the homogeneous gas reaction in which Pt(CH3)F5 and Al(CH3)3 swap ligands to yield Pt(CH3)2F4 and Al(CH3)2F was studied in ωB97X-D3(BJ), where its new Pt–C bond length in the first product equals 2.06 Å, its Pt–C Mayer bond order in the first product (new bond) equals 0.80, its charge on Pt in the first product from Hirshfeld population analysis equals 0.77 e, its Al-F distance (new bond, second product) equals 1.67 Å, its Mayer bond order (MBO) of the newly formed Al–F bond in the second product equals 1.06 and its charge on the aluminum centre in the second product by Hirshfeld partitioning equals 0.65 e. the bimolecular gas-phase insertion step SiHCl + Pt(CH3)2(CO)2 → Pt(SiHClCH3)(CH3)(CO)2 was studied in ωB97X-D3(BJ), where its Pt–C bond distance (reacting bond, first reactant) equals 2.09 Å, its Mayer bond order (MBO) of the reactive Pt–C bond in the first reactant equals 0.88 and its first reactant's Hirshfeld charge on platinum equals 0.27 e.